First-principles data

r2SCAN+rVV10 run on Zr-doped o-HfO₂ (Pca2₁) at 25% of the cation sites, with the dopants layered in successive adjacent cation planes perpendicular to b, stress-free, Hf24Zr8O64 cell (remark: not checked against measurements) finished: orientationally averaged ε_∞ = 4.82
r2SCAN+rVV10 run on P42/nmc tetragonal ZrO₂, Y on 12.5% of cation sites, compensating O vacancies on 3.12% of O sites, clamped to the polar phase's (111) plane at 0% biaxial strain, in its own lowest orientation, one quasi-random Zr28Y4O62 cell (remark: not checked against measurements; the tetragonal cell is distorted, and is tetragonal only on average) finished: orientationally averaged ε_∞ = 4.93
hybrid DFT (HSE06) run on P42/nmc tetragonal HfO₂, Be on 6.25% of cation sites, compensating O vacancies on 3.12% of O sites, stress-free, one quasi-random Hf30Be2O62 cell (remark: not checked against measurements; the tetragonal cell is distorted, and is tetragonal only on average) finished: orientationally averaged ε_∞ = 4.29
r2SCAN+rVV10 run on polar orthorhombic (Pca21) ZrO2 with La on 3.12% of the cation sites and Nb on 3.12% of the cation sites, stress-free, one quasi-random Zr30LaNbO64 cell (remark: not checked against measurements) finished: orientationally averaged ε_∞ = 5.09
r2SCAN+rVV10 run on Si-substituted ZrO₂ with the tetragonal P42/nmc structure and an Si cation fraction of 6.25%, stress-free, one quasi-random Zr30Si2O64 cell (remark: not checked against measurements) finished: orientationally averaged ε_∞ = 4.98
DFT (LDA) run on Ge-substituted HfO₂ with the tetragonal P42/nmc structure and an Ge cation fraction of 25%, stress-free, one quasi-random Hf24Ge8O64 cell (remark: not checked against measurements; the tetragonal cell is distorted, and is tetragonal only on average; the cell is held, and may deform if free) finished: orientationally averaged ε_∞ = 5.01
DFT (LDA) run on Sn-alloyed polar Pca2₁ ZrO₂ with Sn on 6.25% of cation sites, stress-free, one quasi-random Zr30Sn2O64 cell (remark: not checked against measurements) finished: orientationally averaged ε_∞ = 5.48
DFT (LDA) run on Hf₀.₅Zr₀.₅O₂ in the polar orthorhombic Pca2_1 structure with Mo replacing 12.5% of the cations and 6.25% of the cation sites left empty for charge compensation, stress-free, one quasi-random Zr14Hf12Mo4O64 cell (remark: not checked against measurements) finished: orientationally averaged ε_∞ = 5.77
DFT (r2SCAN) run on tetragonal (P42/nmc) HfO2 with Sc on 6.25% of the cation sites and compensating vacancies on 1.56% of the O sites, clamped to the polar phase's (111) plane at +2% biaxial strain, in its own lowest orientation, one quasi-random Hf30Sc2O63 cell (remark: not checked against measurements; the tetragonal cell is distorted, and is tetragonal only on average) finished: orientationally averaged ε_∞ = 4.63
DFT (r2SCAN) run on O-deficient, Er-doped monoclinic Hf₀.₅Zr₀.₅O₂ (P21/c), 18.8% of cation sites holding Er and 4.69% of O sites empty for charge neutrality, stress-free, one quasi-random Hf13Zr13Er6O61 cell (remark: not checked against measurements) finished: orientationally averaged ε_∞ = 4.49
DFT (r2SCAN) run on t-HfO₂ (space group P42/nmc) with uncompensated vacancies on 6.25% of the O sublattice, stress-free, Hf32O60 cell (remark: not checked against measurements; the tetragonal cell is distorted, and is tetragonal only on average) finished: orientationally averaged ε_∞ = 5.68
DFT-PBEsol run on P42/nmc tetragonal ZrO₂, La on 6.25% of cation sites, compensating O vacancies on 1.56% of O sites, clamped to the polar phase's (111) plane at +1% biaxial strain, in its own lowest orientation, one quasi-random Zr30La2O63 cell (remark: not checked against measurements; the tetragonal cell is distorted, and is tetragonal only on average) finished: orientationally averaged ε_∞ = 5.49